wurtzite GaN in P63mc, Li on Ga's site next to S on N's site, charge +1, spin 1, about Cs symmetry, nucleus: Ga with 4 N at 1.94 to 1.95 Å, 3.53 Å from the atom with the most spin, mean of 2 alike by r2SCAN on HSE06 geometries -> net unpaired spin inside the atomic Voronoi polyhedron -0.002 electrons
amorphous In-Ga-Zn-O (In:Ga:Zn = 1:4:1), Ga atom (neighbours O at 1.81, 1.82, 1.86 and 1.89 Å; nearest metal Zn at 2.92 Å; 2.44 Å from the defect) at interstitial H (charge +1; as a hydroxyl; nearest metals Ga at 2.4 Å, In at 2.7 Å, Ga at 3.0 Å, Zn at 3.1 Å and Ga at 3.4 Å) by r2SCAN meta-GGA (remark: such values missed their lab check; a learned potential made the glass) -> NQCC C_Q for Ga-71 14.9 MHz, quadrupolar asymmetry 0.84
sapphire (Al2O3), (Ge_Al–Zn_Al) defect complex, ground-state configuration in each charge state by DD-r2SCAN (remark: the pair may not be bound; its two charges lie on unlike sites or axes; not checked against measurements) -> (0/-2) thermodynamic transition level above the valence band edge 7.60 eV, pressure coefficient of ε(0/-2) − EV 38 meV/GPa, d[EC − ε(0/-2)]/dP 12 meV/GPa
hafnium zirconium oxide HfZrO4 in Pc, #7, (La_Zr–Ta_Hf) defect complex, polar orthorhombic phase, Hf and Zr in alternate (001) planes, charge +1, spin 1/2, about C1 symmetry, nucleus: Hf with 7 O at 2.01 to 2.33 Å, 2.08 Å from the atom with the most spin by HSE06 hybrid DFT (remark: a lower, rearranged state exists) -> net unpaired spin inside the atomic Voronoi polyhedron -0.012 electrons, atomic s spin population ρs (PAW sphere) -0.001 electrons, local p-channel spin population (PAW-sphere projection) -0.001 electrons, atomic d spin population ρd (PAW sphere) -0.012 electrons